Relaxed structures from a DFT study of Y on B's site at the coherent twin boundary on (111) in BAs (F-43m); a rotation twin

They can include metastable forms, forms that only their symmetry keeps from distorting, and reference structures, such as a clean host or a free molecule. Many lattices were held, and may come from another functional. Learned potentials proposed many of the starting structures, and made any amorphous part.

A periodic cell with the fault and a point defect at one site (144 As, 143 B and 1 Y atoms), relaxed in r2SCAN:
288
Lattice="10.1538 -5.8623 0 0 11.7246 0 0 0 33.2042" pbc="T T T"
As 5.071 -2.928 2.016
As 8.46 -2.933 2.02
As 0.002 -0.002 2.027
As 3.391 0.001 2.018
As 6.772 -0.002 2.028
As 1.699 2.93 2.019
As 5.093 2.937 2.009
As 8.465 2.925 2.019
As 0.002 5.845 2.008
As 3.387 5.86 2.028
As 6.769 5.864 2.02
As 1.694 8.787 2.018
B 6.758 -3.902 2.695
B 1.699 -0.981 2.707
B 5.078 -0.977 2.715
B 8.463 -0.982 2.714
B 0.002 1.956 2.71
B 3.409 1.965 2.682
B 6.775 1.953 2.714
B 1.696 4.88 2.714
B 5.082 4.886 2.714
B 8.46 4.882 2.71
B 0.003 7.789 2.681
B 3.385 7.815 2.715
As 3.416 1.969 4.736
As 0.003 7.781 4.735
As 6.755 -3.9 4.756
As 1.699 -0.981 4.774
As 5.078 -0.976 4.788
As 8.461 -0.984 4.788
As 0.002 1.957 4.778
As 6.776 1.952 4.788
As 1.697 4.88 4.788
As 5.082 4.888 4.788
As 8.459 4.881 4.778
As 3.384 7.814 4.788
B 8.437 -4.871 5.43
B 1.735 1.001 5.392
B 0.001 9.721 5.39
B 3.387 -1.955 5.479
B 6.766 -1.954 5.481
B 5.086 0.979 5.478
B 8.464 0.968 5.478
B 0.003 3.907 5.482
B 3.394 3.91 5.478
B 6.771 3.906 5.482
B 1.695 6.831 5.478
B 5.076 6.842 5.481
As 1.897 1.112 7.411
As 10.14 3.661 7.408
As 8.315 -4.8 7.47
As 3.383 -1.953 7.554
As 6.746 -1.931 7.561
As 8.446 0.933 7.56
As 5.119 0.982 7.56
As 0 3.909 7.558
As 3.415 3.944 7.56
As 6.769 3.908 7.558
As 1.71 6.8 7.56
As 5.046 6.849 7.561
B 8.424 -2.893 8.243
B 3.441 0.016 8.235
B 8.436 2.866 8.238
B 1.736 2.987 8.238
B 6.718 5.876 8.243
B 1.707 8.736 8.234
B 5.071 -2.927 8.256
B 6.77 -0.007 8.259
B 5.083 2.933 8.256
B 0.001 5.857 8.256
B 3.392 5.866 8.259
Y 0.097 11.664 8.868
As 5.071 -2.927 10.358
As 8.448 -2.917 10.354
As 3.392 0.006 10.352
As 6.765 0.003 10.363
As 10.15 -0.002 10.357
As 1.697 2.942 10.353
As 5.078 2.937 10.357
As 8.455 2.923 10.353
As 3.381 5.865 10.363
As 6.751 5.869 10.354
As 1.692 8.786 10.352
B 8.366 -4.83 11.136
B 3.381 -1.951 11.057
B 10.15 -1.954 11.059
B 6.757 -1.949 11.07
B 1.768 1.026 11.142
B 5.079 0.989 11.068
B 8.461 0.972 11.069
B 10.15 3.819 11.142
B 3.39 3.912 11.069
B 6.768 3.913 11.059
B 1.683 6.833 11.068
B 5.066 6.848 11.07
As 10.138 -5.852 11.415
As 3.382 -1.951 13.139
As 6.754 -1.946 13.148
As 10.15 -1.95 13.139
As 5.081 0.988 13.147
As 8.46 0.969 13.148
As 3.392 3.915 13.147
As 6.765 3.911 13.139
As 1.687 6.832 13.147
As 5.064 6.85 13.148
As 8.378 -4.836 13.228
As 1.762 1.023 13.229
As 10.15 3.827 13.229
B 5.07 -0.966 13.831
B 8.453 -0.98 13.831
B 6.774 1.956 13.831
B 1.694 4.882 13.831
B 5.076 4.896 13.831
B 3.372 7.818 13.831
B 6.708 -3.871 13.898
B 10.148 -3.889 13.855
B 1.703 -0.982 13.855
B 10.15 1.895 13.895
B 3.435 1.989 13.895
B 8.443 4.882 13.856
As 6.742 -3.892 15.946
As 10.15 -3.898 15.921
As 1.695 -0.978 15.921
As 5.071 -0.972 15.909
As 8.457 -0.977 15.909
As 10.15 1.931 15.945
As 3.404 1.97 15.944
As 6.769 1.958 15.908
As 1.69 4.885 15.908
As 5.076 4.89 15.909
As 8.451 4.885 15.921
As 3.378 7.82 15.909
B 10.15 -5.859 16.598
B 5.058 -2.919 16.62
B 8.452 -2.925 16.609
B 3.387 0.007 16.608
B 6.766 0.003 16.596
B 10.151 -0.014 16.619
B 1.695 2.937 16.608
B 5.088 2.942 16.619
B 8.458 2.928 16.608
B 3.381 5.865 16.596
B 6.76 5.869 16.609
B 1.688 8.79 16.608
As 10.151 -5.86 18.669
As 5.065 -2.924 18.682
As 8.457 -2.927 18.676
As 3.384 0.003 18.676
As 6.767 0.002 18.669
As 10.151 -0.008 18.681
As 1.691 2.935 18.675
As 5.083 2.938 18.682
As 8.458 2.932 18.676
As 3.382 5.865 18.668
As 6.765 5.865 18.676
As 1.69 8.794 18.676
B 8.458 -4.883 19.359
B 6.764 -1.951 19.361
B 10.151 -1.956 19.369
B 3.378 -1.95 19.369
B 1.69 0.98 19.359
B 5.077 0.981 19.361
B 8.459 0.976 19.361
B 3.384 3.912 19.361
B 6.77 3.912 19.369
B 10.151 3.91 19.359
B 1.69 6.839 19.361
B 5.072 6.843 19.361
As 8.46 -4.884 21.428
As 3.38 -1.951 21.434
As 6.766 -1.952 21.429
As 10.152 -1.955 21.433
As 1.69 0.978 21.428
As 5.076 0.979 21.429
As 8.459 0.977 21.429
As 3.383 3.911 21.429
As 6.769 3.911 21.434
As 10.152 3.91 21.428
As 1.691 6.84 21.429
As 5.074 6.841 21.429
B 6.767 -3.907 22.115
B 10.152 -3.908 22.118
B 1.689 -0.975 22.118
B 5.074 -0.975 22.117
B 8.459 -0.976 22.117
B 3.383 1.956 22.115
B 6.768 1.955 22.117
B 10.152 1.955 22.115
B 1.69 4.886 22.117
B 5.075 4.887 22.117
B 8.461 4.887 22.118
B 3.382 7.818 22.117
As 6.768 -3.907 24.182
As 10.152 -3.909 24.184
As 1.69 -0.976 24.184
As 5.076 -0.976 24.183
As 8.46 -0.976 24.183
As 3.383 1.955 24.182
As 6.768 1.955 24.183
As 10.152 1.955 24.182
As 1.691 4.886 24.183
As 5.075 4.886 24.183
As 8.461 4.886 24.184
As 3.383 7.817 24.183
B 10.152 -5.862 24.872
B 5.075 -2.931 24.871
B 8.46 -2.931 24.871
B 3.383 0.001 24.871
B 6.768 0.001 24.872
B 10.152 0 24.871
B 1.691 2.931 24.871
B 5.076 2.932 24.871
B 8.46 2.932 24.871
B 3.383 5.863 24.872
B 6.768 5.863 24.871
B 1.691 8.794 24.871
As 5.076 -2.931 26.96
As 8.461 -2.932 26.96
As 0 0 26.96
As 3.384 0 26.96
As 6.769 0 26.96
As 1.692 2.931 26.96
As 5.076 2.931 26.96
As 8.461 2.931 26.96
As -0.001 5.862 26.96
As 3.384 5.862 26.96
As 6.769 5.862 26.96
As 1.691 8.793 26.96
B 6.769 -3.908 27.653
B 1.692 -0.977 27.652
B 5.077 -0.977 27.652
B 8.461 -0.977 27.652
B 0 1.953 27.651
B 3.384 1.954 27.653
B 6.769 1.954 27.652
B 1.692 4.885 27.652
B 5.077 4.885 27.652
B 8.462 4.885 27.652
B 0 7.816 27.653
B 3.384 7.816 27.652
As 6.769 -3.909 29.718
As 1.692 -0.978 29.716
As 5.077 -0.978 29.716
As 8.462 -0.979 29.716
As 0 1.952 29.715
As 3.385 1.953 29.718
As 6.77 1.953 29.716
As 1.693 4.884 29.716
As 5.078 4.885 29.716
As 8.463 4.885 29.715
As 0 7.815 29.718
As 3.385 7.815 29.716
B 8.463 -4.886 30.404
B 3.385 -1.955 30.401
B 6.77 -1.955 30.404
B 1.693 0.976 30.404
B 5.079 0.976 30.403
B 8.462 0.975 30.403
B 0.001 3.905 30.399
B 3.386 3.908 30.404
B 6.772 3.909 30.399
B 1.693 6.838 30.403
B 5.077 6.838 30.404
B 0.001 9.77 30.404
As 8.463 -4.887 32.472
As 3.384 -1.955 32.466
As 6.769 -1.955 32.471
As 1.694 0.975 32.472
As 5.08 0.977 32.471
As 8.463 0.973 32.471
As 0.001 3.902 32.464
As 3.388 3.908 32.471
As 6.774 3.909 32.464
As 1.694 6.835 32.471
As 5.077 6.839 32.471
As 0.002 9.769 32.472
B 5.087 2.934 33.15
B 0.002 5.851 33.149
B 5.074 -2.93 33.154
B 8.462 -2.932 33.157
B 0.002 -0.001 33.162
B 3.388 -0.002 33.156
B 6.771 -0.002 33.161
B 1.694 2.93 33.156
B 8.463 2.929 33.156
B 3.386 5.861 33.161
B 6.77 5.861 33.157
B 1.695 8.791 33.156

A periodic cell with the fault and a point defect at one site (144 As, 143 B and 1 Y atoms), relaxed in r2SCAN:
288
Lattice="10.1538 -5.8623 0 0 11.7246 0 0 0 33.2042" pbc="T T T"
As 5.055 -2.889 2
As 8.458 -2.895 2.021
As 0.001 0.028 2.031
As 3.388 0.036 2.02
As 6.77 0.031 2.031
As 1.698 2.967 2.021
As 5.1 2.973 2
As 8.465 2.96 2.026
As 0.001 5.898 2.037
As 3.386 5.894 2.031
As 6.767 5.898 2.02
As 1.69 8.823 2.026
B 6.736 -3.856 2.663
B 1.697 -0.95 2.715
B 5.073 -0.943 2.715
B 8.463 -0.943 2.721
B 0.001 1.988 2.709
B 3.419 2.007 2.663
B 6.777 1.986 2.718
B 1.693 4.919 2.721
B 5.082 4.919 2.715
B 8.459 4.912 2.715
B 3.379 7.849 2.718
B 0.001 7.854 2.732
As 6.721 -3.847 4.708
As 3.434 2.015 4.708
As 1.697 -0.952 4.785
As 5.072 -0.941 4.791
As 8.462 -0.938 4.794
As 0.001 1.983 4.778
As 6.781 1.986 4.794
As 1.694 4.924 4.794
As 5.083 4.922 4.791
As 8.458 4.911 4.785
As 3.373 7.848 4.794
As 0.001 7.875 4.812
B 8.386 -4.83 5.346
B 1.769 1.032 5.347
B 3.386 -1.926 5.493
B 6.764 -1.915 5.472
B 5.093 1.012 5.479
B 8.474 1.015 5.497
B 0.001 3.934 5.466
B 3.392 3.947 5.472
B 6.77 3.936 5.493
B 1.681 6.877 5.497
B 5.063 6.875 5.479
B 0.001 9.83 5.54
As 2.094 1.077 7.332
As 8.061 6.939 7.332
As 0 3.923 7.534
As 3.382 -1.947 7.575
As 6.741 -1.889 7.557
As 5.161 1.001 7.569
As 8.491 1.015 7.576
As 6.773 3.915 7.575
As 3.414 3.973 7.557
As 1.664 6.877 7.576
As 4.994 6.863 7.569
As 0 9.947 7.637
B 8.382 -2.889 8.211
B 1.773 2.973 8.212
B 5.07 -2.915 8.263
B 3.526 -0.004 8.256
B 6.819 0.045 8.264
B 5.085 2.947 8.264
B 8.504 2.976 8.275
B 0 5.875 8.268
B 3.335 5.907 8.264
B 6.629 5.858 8.256
B 1.651 8.838 8.274
Y 0 0.998 8.712
As 8.445 -2.957 10.369
As 3.393 -0.02 10.365
As 6.774 -0.025 10.365
As 1.71 2.905 10.369
As 5.09 2.907 10.364
As 8.46 2.89 10.382
As 0 5.847 10.365
As 3.38 5.837 10.365
As 6.761 5.842 10.365
As 1.695 8.752 10.382
As 5.064 8.769 10.364
As 0.001 11.51 10.893
B 6.747 -1.984 11.071
B 8.455 0.941 11.08
B 5.081 0.953 11.073
B 0 3.891 11.051
B 3.407 3.878 11.071
B 6.774 3.885 11.072
B 1.699 6.804 11.079
B 5.073 6.815 11.073
B 3.38 9.747 11.072
B 1.714 0.933 11.155
B 8.44 6.795 11.155
B 0 9.562 11.236
As 6.764 -1.984 13.149
As 5.082 0.954 13.149
As 0 3.879 13.137
As 3.39 3.878 13.149
As 6.769 3.883 13.146
As 5.072 6.816 13.149
As 3.385 9.745 13.146
As 8.462 0.941 13.157
As 1.724 0.964 13.203
As 1.692 6.803 13.157
As 8.43 6.827 13.203
As 0 9.655 13.26
B 5.075 -1 13.836
B 8.458 -1.011 13.834
B 0 1.932 13.846
B 6.772 1.927 13.838
B 1.696 4.852 13.834
B 5.078 4.862 13.836
B 3.382 7.79 13.838
B 3.408 1.937 13.873
B 8.458 4.846 13.86
B 0 7.729 13.916
B 6.746 7.799 13.873
B 1.696 10.708 13.86
As 5.077 -1 15.911
As 8.461 -1.006 15.912
As 0 1.933 15.917
As 3.398 1.936 15.932
As 6.771 1.931 15.912
As 1.692 4.856 15.912
As 5.077 4.863 15.911
As 8.457 4.858 15.925
As 3.383 7.794 15.912
As 6.756 7.799 15.932
As 1.697 10.72 15.925
As 0 7.761 15.958
B 8.458 -2.955 16.606
B 3.389 -0.022 16.608
B 6.77 -0.023 16.599
B 1.695 2.908 16.606
B 5.085 2.913 16.612
B 8.461 2.902 16.612
B 0 5.818 16.626
B 3.384 5.839 16.599
B 6.764 5.841 16.608
B 1.692 8.764 16.612
B 5.069 8.775 16.612
B 0 11.701 16.602
As 8.461 -2.948 18.675
As 3.387 -0.017 18.676
As 6.77 -0.017 18.67
As 1.693 2.914 18.675
As 5.081 2.917 18.678
As 8.46 2.912 18.678
As 0 5.833 18.686
As 3.384 5.845 18.67
As 6.767 5.845 18.676
As 1.694 8.775 18.679
As 5.072 8.78 18.678
As 0 11.708 18.672
B 6.768 -1.969 19.361
B 1.693 0.961 19.361
B 5.079 0.962 19.361
B 8.461 0.958 19.363
B 0 3.886 19.371
B 3.385 3.893 19.361
B 6.77 3.894 19.367
B 1.692 6.82 19.363
B 5.074 6.825 19.361
B 8.46 6.823 19.36
B 0 9.754 19.361
B 3.383 9.756 19.367
As 6.769 -1.963 21.429
As 1.692 0.968 21.429
As 5.078 0.968 21.43
As 8.461 0.967 21.431
As 0 3.896 21.435
As 3.385 3.9 21.429
As 6.77 3.9 21.433
As 1.693 6.829 21.431
As 5.076 6.831 21.429
As 8.461 6.83 21.429
As 0 9.762 21.429
As 3.384 9.762 21.433
B 5.077 -0.984 22.118
B 8.461 -0.986 22.118
B 0 1.944 22.119
B 3.385 1.947 22.116
B 6.769 1.946 22.118
B 1.692 4.877 22.118
B 5.076 4.878 22.118
B 8.462 4.878 22.118
B 0 7.808 22.116
B 3.384 7.809 22.118
B 6.769 7.809 22.116
B 1.692 10.74 22.118
As 6.769 -3.909 24.183
As 1.692 -0.978 24.184
As 5.077 -0.978 24.184
As 8.461 -0.978 24.184
As 0 1.952 24.184
As 3.385 1.953 24.183
As 6.769 1.953 24.184
As 1.693 4.884 24.184
As 5.077 4.885 24.184
As 8.462 4.885 24.184
As 0 7.816 24.183
As 3.385 7.816 24.184
B 5.077 -2.931 24.872
B 8.461 -2.931 24.872
B 0 0.001 24.872
B 3.384 0.001 24.872
B 6.769 0 24.872
B 1.692 2.931 24.872
B 5.077 2.932 24.872
B 8.462 2.932 24.872
B 0 5.863 24.872
B 3.385 5.863 24.872
B 6.769 5.863 24.872
B 1.692 8.794 24.872
As 5.077 -2.923 26.961
As 8.461 -2.923 26.962
As 0 0.009 26.96
As 3.384 0.009 26.961
As 6.769 0.008 26.961
As 1.692 2.94 26.962
As 5.077 2.939 26.961
As 8.462 2.94 26.961
As 0 5.871 26.961
As 3.385 5.871 26.961
As 6.77 5.871 26.961
As 1.692 8.802 26.961
B 6.77 -3.898 27.654
B 1.691 -0.966 27.652
B 5.077 -0.967 27.653
B 8.462 -0.967 27.654
B 0 1.964 27.654
B 3.385 1.964 27.654
B 6.77 1.964 27.653
B 1.693 4.895 27.654
B 5.077 4.895 27.653
B 8.463 4.896 27.652
B 0 7.826 27.655
B 3.384 7.826 27.653
As 6.77 -3.892 29.719
As 1.69 -0.959 29.715
As 5.076 -0.961 29.717
As 8.462 -0.96 29.718
As 0 1.972 29.719
As 3.385 1.97 29.719
As 6.771 1.97 29.717
As 1.693 4.902 29.718
As 5.078 4.902 29.717
As 8.464 4.903 29.715
As 0 7.832 29.72
As 3.384 7.833 29.717
B 8.463 -4.867 30.406
B 3.381 -1.935 30.398
B 6.769 -1.935 30.404
B 1.692 0.995 30.406
B 5.078 0.995 30.404
B 8.462 0.994 30.407
B 0 3.928 30.405
B 3.386 3.927 30.404
B 6.774 3.928 30.398
B 1.693 6.856 30.407
B 5.076 6.857 30.404
B 0.001 9.789 30.406
As 8.463 -4.86 32.475
As 3.378 -1.927 32.462
As 6.767 -1.928 32.472
As 1.692 1.003 32.475
As 5.08 1.003 32.471
As 8.462 1.001 32.476
As 0.001 3.936 32.473
As 3.388 3.934 32.472
As 6.777 3.936 32.462
As 1.692 6.863 32.476
As 5.075 6.865 32.471
As 0.001 9.795 32.474
B 5.065 -2.899 33.144
B 5.091 2.964 33.144
B 8.463 -2.902 33.158
B 0.001 0.025 33.165
B 3.386 0.025 33.157
B 6.77 0.026 33.164
B 1.693 2.96 33.158
B 8.464 2.956 33.161
B 0.001 5.89 33.168
B 3.385 5.888 33.164
B 6.77 5.888 33.157
B 1.692 8.818 33.161

A periodic cell with the fault and a point defect at one site (144 As, 143 B and 1 Y atoms), relaxed in r2SCAN:
288
Lattice="10.1538 -5.8623 0 0 11.7246 0 0 0 33.2042" pbc="T T T"
As 5.063 -2.923 2.035
As 5.09 2.94 2.035
As -0.001 5.847 2.034
As 8.457 -2.932 2.054
As 0 0 2.064
As 3.385 0.005 2.053
As 6.769 0.001 2.051
As 1.696 2.931 2.053
As 8.464 2.929 2.054
As 3.384 5.863 2.051
As 6.768 5.867 2.053
As 1.689 8.791 2.054
B 6.747 -3.895 2.718
B 5.074 -0.974 2.741
B 8.46 -0.98 2.742
B 3.406 1.968 2.717
B 6.772 1.956 2.742
B 1.692 4.883 2.741
B 5.08 4.889 2.741
B -0.001 7.792 2.718
B 3.381 7.818 2.742
B 1.688 -0.974 2.755
B 0 1.949 2.755
B 8.466 4.889 2.755
As 6.723 -3.882 4.777
As 1.716 -0.991 4.842
As 5.077 -0.969 4.814
As 8.454 -0.98 4.815
As 0 1.982 4.842
As 3.43 1.981 4.776
As 6.775 1.951 4.815
As 1.698 4.882 4.815
As 5.076 4.893 4.815
As 8.438 4.872 4.842
As -0.001 7.764 4.777
As 3.378 7.813 4.815
B 8.364 -4.829 5.5
B 3.402 -1.964 5.524
B 6.759 -1.941 5.512
B 1.789 1.033 5.5
B 5.093 0.98 5.513
B 8.455 0.962 5.513
B 0 3.929 5.525
B 3.395 3.922 5.512
B 6.752 3.899 5.525
B 1.698 6.824 5.513
B 5.06 6.842 5.513
B 0 9.659 5.499
Y 0 0 7.237
As 8.017 -4.629 7.568
As 3.388 -1.955 7.594
As 6.717 -1.887 7.592
As 8.43 0.899 7.593
As 5.16 0.99 7.593
As 2.137 1.234 7.567
As 0 3.912 7.594
As 6.765 3.907 7.594
As 3.437 3.975 7.592
As 1.723 6.761 7.593
As 4.993 6.852 7.593
As 0 9.258 7.567
B 5.071 -2.927 8.285
B 8.391 -2.799 8.306
B 3.534 -0.005 8.306
B 6.769 0 8.29
B 8.382 2.805 8.306
B 5.082 2.935 8.285
B 1.762 3.064 8.306
B 0 5.856 8.285
B 3.384 5.862 8.29
B 6.62 5.857 8.306
B 1.772 8.667 8.306
As 0 0 10.234
As 5.078 -2.932 10.38
As 8.452 -2.923 10.385
As 3.396 0.004 10.385
As 6.769 0 10.381
As 1.701 2.939 10.385
As 5.075 2.931 10.38
As 8.459 2.92 10.385
As 0 5.864 10.38
As 3.384 5.862 10.381
As 6.758 5.866 10.385
As 1.695 8.782 10.385
B 8.485 -4.899 11.039
B 1.668 0.963 11.038
B 0 9.798 11.039
B 3.388 -1.956 11.069
B 6.767 -1.951 11.08
B 5.081 0.978 11.08
B 8.46 0.974 11.08
B 0 3.912 11.069
B 3.387 3.911 11.08
B 6.765 3.906 11.069
B 1.693 6.836 11.08
B 5.073 6.84 11.08
As 8.463 -4.886 13.115
As 3.384 -1.953 13.138
As 6.767 -1.954 13.145
As 1.691 0.976 13.114
As 5.079 0.979 13.144
As 8.462 0.974 13.145
As 0 3.906 13.138
As 3.387 3.909 13.145
As 6.77 3.909 13.138
As 1.691 6.837 13.145
As 5.075 6.842 13.144
As 0 9.772 13.115
B 6.773 -3.911 13.825
B 1.688 -0.975 13.816
B 5.076 -0.976 13.831
B 8.462 -0.979 13.831
B 0 1.949 13.816
B 3.381 1.952 13.825
B 6.771 1.955 13.831
B 1.692 4.883 13.831
B 5.078 4.886 13.831
B 8.465 4.887 13.816
B 0 7.821 13.825
B 3.383 7.817 13.831
As 6.771 -3.909 15.896
As 1.691 -0.976 15.891
As 5.077 -0.977 15.9
As 8.463 -0.978 15.901
As 0.001 1.952 15.891
As 3.384 1.953 15.896
As 6.77 1.955 15.9
As 1.692 4.885 15.901
As 5.079 4.885 15.9
As 8.464 4.887 15.891
As 0 7.819 15.897
As 3.385 7.818 15.9
B 5.079 -2.932 16.589
B 8.463 -2.933 16.587
B 0 0 16.585
B 3.383 0 16.587
B 6.77 0 16.589
B 1.691 2.93 16.587
B 5.076 2.931 16.588
B 8.462 2.933 16.587
B 0 5.864 16.589
B 3.385 5.862 16.589
B 6.772 5.862 16.587
B 1.692 8.796 16.587
As 5.078 -2.932 18.66
As 8.463 -2.932 18.659
As 0 0 18.657
As 3.384 -0.001 18.658
As 6.769 0 18.66
As 1.692 2.93 18.658
As 5.077 2.931 18.659
As 8.462 2.932 18.659
As 0 5.863 18.66
As 3.385 5.862 18.66
As 6.771 5.862 18.659
As 1.692 8.795 18.659
B 8.462 -4.886 19.35
B 3.385 -1.954 19.349
B 6.77 -1.955 19.35
B 1.692 0.976 19.349
B 5.076 0.977 19.349
B 8.461 0.978 19.349
B 0 3.908 19.349
B 3.384 3.907 19.35
B 6.769 3.908 19.35
B 1.692 6.84 19.35
B 5.078 6.839 19.349
B 0 9.771 19.35
As 8.462 -4.885 21.421
As 3.384 -1.954 21.421
As 6.77 -1.954 21.421
As 1.692 0.977 21.421
As 5.077 0.977 21.421
As 8.461 0.977 21.421
As 0 3.908 21.421
As 3.384 3.908 21.421
As 6.769 3.908 21.421
As 1.692 6.84 21.421
As 5.077 6.839 21.421
As 0 9.771 21.421
B 6.769 -3.909 22.111
B 1.692 -0.977 22.112
B 5.077 -0.977 22.111
B 8.462 -0.977 22.111
B 0 1.954 22.112
B 3.384 1.954 22.111
B 6.769 1.954 22.112
B 1.692 4.885 22.111
B 5.076 4.885 22.111
B 8.461 4.885 22.111
B -0.001 7.816 22.111
B 3.385 7.816 22.112
As 6.769 -3.908 24.181
As 1.692 -0.976 24.182
As 5.077 -0.977 24.181
As 8.461 -0.977 24.182
As 0 1.955 24.182
As 3.385 1.955 24.181
As 6.769 1.955 24.182
As 1.692 4.886 24.181
As 5.076 4.886 24.182
As 8.461 4.886 24.182
As 0 7.817 24.182
As 3.385 7.817 24.182
B 5.077 -2.931 24.874
B 8.461 -2.931 24.873
B 0 0 24.872
B 3.385 0.001 24.873
B 6.769 0 24.873
B 1.692 2.931 24.874
B 5.076 2.932 24.874
B 8.461 2.931 24.873
B 0 5.863 24.873
B 3.384 5.863 24.873
B 6.769 5.863 24.873
B 1.692 8.794 24.873
As 5.077 -2.931 26.967
As 8.461 -2.931 26.966
As 0 0 26.964
As 3.384 0 26.966
As 6.768 0 26.966
As 1.692 2.931 26.966
As 5.075 2.931 26.967
As 8.461 2.931 26.966
As -0.001 5.863 26.967
As 3.384 5.862 26.966
As 6.769 5.862 26.966
As 1.692 8.794 26.966
B 6.77 -3.908 27.663
B 1.691 -0.976 27.661
B 5.077 -0.977 27.662
B 8.461 -0.976 27.662
B 0 1.954 27.661
B 3.383 1.954 27.663
B 6.768 1.954 27.662
B 1.692 4.886 27.662
B 5.076 4.886 27.662
B 8.462 4.886 27.661
B 0 7.818 27.662
B 3.385 7.816 27.662
As 6.769 -3.909 29.731
As 1.691 -0.976 29.728
As 5.076 -0.977 29.73
As 8.461 -0.976 29.73
As -0.001 1.953 29.728
As 3.383 1.954 29.732
As 6.768 1.954 29.729
As 1.692 4.886 29.73
As 5.076 4.885 29.73
As 8.462 4.886 29.728
As -0.001 7.817 29.731
As 3.384 7.816 29.729
B 8.462 -4.886 30.421
B 3.382 -1.953 30.416
B 6.769 -1.954 30.421
B 1.69 0.976 30.422
B 5.076 0.977 30.421
B 8.46 0.978 30.421
B -0.001 3.906 30.416
B 3.384 3.908 30.421
B 6.771 3.909 30.416
B 1.692 6.841 30.421
B 5.077 6.839 30.421
B -0.001 9.772 30.421
As 8.462 -4.885 32.494
As 3.381 -1.952 32.485
As 6.768 -1.954 32.492
As 1.69 0.977 32.494
As 5.076 0.978 32.493
As 8.461 0.977 32.492
As -0.001 3.905 32.485
As 3.384 3.909 32.493
As 6.772 3.911 32.485
As 1.691 6.84 32.492
As 5.076 6.84 32.492
As -0.001 9.772 32.494
B 5.07 -2.927 33.173
B 8.464 -2.932 33.184
B 0 0 33.19
B 3.382 -0.001 33.183
B 6.769 0.001 33.183
B 1.689 2.93 33.184
B 5.083 2.936 33.173
B 8.461 2.935 33.184
B -0.001 5.855 33.173
B 3.384 5.863 33.183
B 6.771 5.862 33.183
B 1.692 8.797 33.184
